According to SevenNet-0 (machine-learned potential), HfCoNiSi2 (space group I-4m2, tetragonal) has an average volume per atom of 13.5 Å³/atom.
According to optB88-vdW, a (010)-oriented Cu2CdSnO4 surface (space group C2/m, monoclinic) (8.1 Å film) (remark: doubtful: it includes the strain energy of another functional's geometry) has a surface energy per unit area of 1.08 J/m2.
According to DFT (PBEsol), a (001)-oriented Rh3Te4 surface (space group C2/m, monoclinic) (11.8 Å film) has a vacuum work function of 4.78 eV.
Experiment gives MnF2 (P42/mnm) an ordered moment of 5 μB (rutile, for Mn). According to LAK, rutile manganese(II) fluoride has a highest spin moment of any atom of 4.605 Bohr magnetons.